First-principles data

Calculations on carborundum (SiC) in F-43m (under [111] uniaxial compressive stress) with DFT-PBEsol yield a compressive true stress σ_true at 12% compressive strain of 72.1 GPa, a compressive true stress σ_true at 14% compressive strain of 83.1 GPa, a compressive true stress σ_true at 16% compressive strain of 93.1 GPa, a compressive true stress σ_true at 18% compressive strain of 102.1 GPa, a compressive true stress σ_true at 20% compressive strain of 108.9 GPa and a compressive true stress σ_true at 22% compressive strain of 113.5 GPa.